{"compound": "FeB-type zirconium monosilicide", "method": "HSEsol", "theoretical bandgap [eV]": 0.0, "observed": "band gap 0 eV (B27, metallic, no gap)"}